First-principles data

Crystal  Symmetry  Functional  ⟨ε$_2$^inter⟩ (λ = 800–2500 nm)  ⟨σ$_{abs}$⟩/V over the 700–1350 nm band for a small sphere in H₂O [μm² per μm³]  ⟨σ$_{abs}$⟩/V over the 400–700 nm band for a small sphere in H₂O [μm² per μm³]
monoclinic Zr$_3$Sc$_2$N$_4$  C2/m  r2SCAN  30.9  6.4  27.5
Fe3Co4Si  I4/mmm  r2SCAN  18.9  5.9  12.8